DFT results

Crystal; System; Theory; Remark; Result
reaction in water in which peracetic acid oxidizes the Si–Si bond of SiH(OH)₂–SiH₃ (a molecular model of silicon); with 3 extra water molecules treated explicitly, 1 mol L⁻¹ etchant, oxidation via a multistep mechanism; ωB97M-V/C-PCM//B3LYP-D4; "this method missed its lab check; in ωB97M-V/SMD it lies below a neighboring minimum, so is no barrier from that side"; Gibbs energy of the first transition state relative to the separated reactants (Si-O forms and H transfer, 25 °C) 67.4 kJ/mol
wet-etch step in which HCl in water breaks the Ge-O bond of GeF₃-OSiH₃ (cluster model of the oxide formed on SiGe); 3 extra explicit H2O, [preassociated etchant] = 1 M, associative mechanism; ωB97M-V/SMD//B3LYP-D4; "this method missed its lab check; no saddle was found, so a constrained structure stands in for it; in ωB97M-V/SMD it lies below a neighboring minimum, so is no barrier from that side"; Gibbs energy of the first transition state relative to the separated reactants (Ge-Cl forms, 25 °C) 26.6 kJ/mol
cleavage of the Ge–Si bond by HF in water for the GeH(SiH₃)F-SiH₃ cluster model of SiGe; 1 M etchant, 3 more waters treated explicitly, associative channel; ωB97M-V/C-PCM//B3LYP-D4; "this method missed its lab check; in ωB97M-V/SMD it lies below a neighboring minimum, so is no barrier from that side"; Gibbs energy of the first transition state relative to the separated reactants (Ge-F forms and 2 H transfers, 25 °C) 47.5 kJ/mol
Si–Si bond oxidation in Si(SiH₃)F₂-SiH₃ (Si cluster model) by aqueous HO₂⁻; with 3 extra water molecules treated explicitly, 1 mol L⁻¹ etchant, oxidation via a multistep mechanism; PBE0-D3(BJ)/SMD//B3LYP-D4; "this method missed its lab check; no saddle was found, so a constrained structure stands in for it"; Gibbs energy of the first transition state relative to the separated reactants (Si-O forms, 25 °C) 24.4 kJ/mol
the aqueous oxidation of the Ge-H bond of GeF3-H by HO2⁻; 3 further explicit waters, etchant at 1 mol/L, multistep oxidation; ωB97M-V/C-PCM//B3LYP-D4; "this method missed its lab check; no saddle was found, so a constrained structure stands in for it; in ωB97M-V/SMD it lies below a neighboring minimum, so is no barrier from that side"; Gibbs energy of the first transition state relative to the separated reactants (Ge-O forms, 25 °C) 24.6 kJ/mol
aqueous cleavage of the Hf-N bond of Hf(NH2)3-NHHf(NH2)3 (a cluster model of a nitrogen-rich nitride of Hf) by HF2⁻; 3 added explicit waters, c(etchant) = 1 mol/L, via initial addition of the new group to the metal; LC-ωPBE-D3(BJ)/SMD//B3LYP-D4; "this method missed its lab check; in ωB97M-V/SMD it lies below a neighboring minimum, so is no barrier from that side; includes the metal's uptake of water; the metal may hold too few waters; forms with a further bridge, which can be much lower, were left out"; Gibbs energy of the first transition state relative to the separated reactants (Hf-F forms, 25 °C) -337.1 kJ/mol
cleavage of the Ge–Si bond by HF in water for the GeH(OH)₂-SiH₃ cluster model of SiGe; 1 M etchant, 3 more waters treated explicitly, associative channel; ωB97M-V/SMD//B3LYP-D4; "this method missed its lab check; in ωB97M-V/SMD it lies below a neighboring minimum, so is no barrier from that side"; "Gibbs energy of the first transition state relative to the separated reactants (Ge-F forms and 2 H transfers, 25 °C) 48.9 kJ/mol; Gibbs energy of the third transition state relative to the separated reactants (2 H transfers, 25 °C) 148.1 kJ/mol"
Ge-H bond breaking on germanium with H2O as the attacking species (Ge(GeH₃)₂F-H cluster, aq.); associative route in pure H₂O, 3 explicit waters in addition to the reactants; LC-ωPBE-D3(BJ)/SMD//B3LYP-D4; "this method missed its lab check; no saddle was found, so a constrained structure stands in for it"; Gibbs energy of the first transition state relative to the separated reactants (Ge-O forms, 25 °C) 22.9 kJ/mol
aqueous cleavage of the Si-O bond of SiF3-OSi(CH3)3 (a cluster model of a silylated oxide or low-k film) by F⁻; 1 M etchant, 3 more waters treated explicitly, associative channel; ωB97M-V/C-PCM//B3LYP-D4; "this method missed its lab check; no saddle was found, so a constrained structure stands in for it"; Gibbs energy of the first transition state relative to the separated reactants (Si-F forms, 25 °C) 43.9 kJ/mol
F⁻-induced Ge-Ge bond breaking in Ge(OH)₃-GeH₃ (a germanium cluster model) in water; 1 M etchant, 3 more waters treated explicitly, associative channel; r2SCAN-D4/SMD//B3LYP-D4; "this method missed its lab check; in ωB97M-V/SMD it lies below a neighboring minimum, so is no barrier from that side"; Gibbs energy of the first transition state relative to the separated reactants (Ge-F forms, 25 °C) 28.0 kJ/mol
B(OH)₂–NHSiH₃ + H2O (aqueous B–N cleavage, SiBN cluster model); associative route in pure H₂O, 3 explicit waters in addition to the reactants; LC-ωPBE-D3(BJ)/SMD//B3LYP-D4; "this method missed its lab check; in ωB97M-V/SMD it lies below a neighboring minimum, so is no barrier from that side"; Gibbs energy of the first transition state relative to the separated reactants (B-O forms, 25 °C) 67.6 kJ/mol
the aqueous cleavage of the W-O bond of WO2(OH)-OWO2OH (a cluster model of WO3) by HF; 3 further explicit waters, etchant at 1 mol/L, a path on which the metal first binds the new group; ωB97M-V/C-PCM//B3LYP-D4; "this method missed its lab check; in ωB97M-V/SMD it lies below a neighboring minimum, so is no barrier from that side; includes the metal's uptake of water; the metal may hold too few waters; forms with a further bridge, which can be much lower, were left out"; Gibbs energy of the first transition state relative to the separated reactants (W-F forms, 25 °C) -34.7 kJ/mol
Si–H bond scission in SiF₃-H by F⁻(aq); 1 M etchant, 3 more waters treated explicitly, associative channel; DLPNO-CCSD(T)/CBS//B3LYP-D4 plus ωB97M-V/SMD solvation; "this method missed its lab check; no saddle was found, so a constrained structure stands in for it"; Gibbs energy of the first transition state relative to the separated reactants (Si-F forms, 25 °C) 32.7 kJ/mol
Ge-Si bond oxidation by HO₂⁻(aq) (Ge(OSiH₃)₃-SiH₃ cluster, model for SiGe under native oxide); with 3 extra water molecules treated explicitly, 1 mol L⁻¹ etchant, oxidation via a multistep mechanism; LC-ωPBE-D3(BJ)/SMD//B3LYP-D4; "this method missed its lab check; the vibrations don't confirm a saddle"; Gibbs energy of the first transition state relative to the separated reactants (Ge-O forms, 25 °C) 26.1 kJ/mol
the aqueous cleavage of the Si-O bond of Si(OSiH3)(OH)2-OSiH3 (a cluster model of SiO2) by H3PO4; 3 further explicit waters, etchant at 1 mol/L, associative path; LC-ωPBE-D3(BJ)/SMD//B3LYP-D4; "this method missed its lab check; in ωB97M-V/SMD it lies below a neighboring minimum, so is no barrier from that side"; "Gibbs energy of the first transition state relative to the separated reactants (Si-O forms and H transfer, 25 °C) 56.4 kJ/mol; Gibbs energy of the third transition state relative to the separated reactants (Si-O breaks, 25 °C) 55.9 kJ/mol"
the aqueous cleavage of the Si-Ge bond of SiH2F-GeH3 (a cluster model of SiGe) by water; 3 further explicit waters, in pure water, associative path; ωB97M-V/SMD//B3LYP-D4; "this method missed its lab check; in ωB97M-V/SMD it lies below a neighboring minimum, so is no barrier from that side"; Gibbs energy of the first transition state relative to the separated reactants (Si-O forms and 2 H transfers, 25 °C) 67.7 kJ/mol
the aqueous cleavage of the Si-Cl bond of SiH2(SiH3)-Cl (a cluster model of silicon after a halogen's etch) by water; 3 further explicit waters, in pure water, associative path; ωB97M-V/SMD//B3LYP-D4; "this method missed its lab check; no saddle was found, so a constrained structure stands in for it"; Gibbs energy of the first transition state relative to the separated reactants (Si-O forms, 25 °C) 23.6 kJ/mol
the aqueous cleavage of the Ge-O bond of GeH3-OH by HF with H3O⁺; 3 further explicit waters, etchant at 1 mol/L, its parts already together, associative path; ωB97M-V/C-PCM//B3LYP-D4; "this method missed its lab check; in ωB97M-V/SMD it lies below a neighboring minimum, so is no barrier from that side"; Gibbs energy of the first transition state relative to the separated reactants (Ge-F forms and H transfer, 25 °C) 8.4 kJ/mol
Ge–H cleavage of Ge(GeH₃)₂(OH)-H by HF₂⁻ (germanium cluster model, aqueous); 1 M etchant, 3 more waters treated explicitly, associative channel; LC-ωPBE-D3(BJ)/SMD//B3LYP-D4; "this method missed its lab check; no saddle was found, so a constrained structure stands in for it"; Gibbs energy of the first transition state relative to the separated reactants (Ge-F forms, 25 °C) 59.1 kJ/mol
strained SiO₂ etching by OH⁻(aq) (ring cluster Si(OH)₂O(SiH₂O), Si-O bond broken at Si(OH)₂-O); 1 M etchant, 3 more waters treated explicitly, associative channel; ωB97M-V/C-PCM//B3LYP-D4; "this method missed its lab check; in ωB97M-V/SMD it lies below a neighboring minimum, so is no barrier from that side"; "Gibbs energy of the first transition state relative to the separated reactants (Si-O forms, 25 °C) 6.5 kJ/mol; Gibbs energy of the third transition state relative to the separated reactants (2 H transfers, 25 °C) 1.3 kJ/mol"
the aqueous cleavage of the Si-N bond of SiF3-NHSiH3 (a cluster model of silicon nitride) by H3PO4 with H3O⁺; 3 further explicit waters, etchant at 1 mol/L, its parts already together, associative path; ωB97M-V/SMD//B3LYP-D4; "this method missed its lab check; in ωB97M-V/SMD it lies below a neighboring minimum, so is no barrier from that side"; Gibbs energy of the first transition state relative to the separated reactants (Si-O forms, 25 °C) 25.1 kJ/mol
the aqueous oxidation of the Si-Si bond of SiF3-Si(SiH3)3 (a cluster model of silicon) by HO2⁻; 3 further explicit waters, etchant at 1 mol/L, multistep oxidation; LC-ωPBE-D3(BJ)/SMD//B3LYP-D4; "this method missed its lab check; no saddle was found, so a constrained structure stands in for it"; Gibbs energy of the first transition state relative to the separated reactants (Si-O forms, 25 °C) 24.6 kJ/mol
reaction Si(OH)₃-OH + H₃PO₄ + H₃O⁺ (Si–O cleavage, aq); 3 extra explicit H2O, [preassociated etchant] = 1 M, associative mechanism; LC-ωPBE-D3(BJ)/SMD//B3LYP-D4; "this method missed its lab check; in ωB97M-V/SMD it lies below a neighboring minimum, so is no barrier from that side"; Gibbs energy of the first transition state relative to the separated reactants (Si-O forms, 25 °C) 40.8 kJ/mol
cleavage of the Ga–O bond by HBr in water for the Ga(OH)₂(H₂O)-OGa(OH)₂(H₂O) cluster model of Ga₂O₃; 3 extra explicit H2O, [preassociated etchant] = 1 M, via initial coordination of the entering group to the metal; ωB97M-V/C-PCM//B3LYP-D4; "this method missed its lab check; in ωB97M-V/SMD it lies below a neighboring minimum, so is no barrier from that side; includes the metal's uptake of water; the metal may hold too few waters; forms with a further bridge, which can be much lower, were left out"; Gibbs energy of the first transition state relative to the separated reactants (Ga-Br forms, 25 °C) -29.8 kJ/mol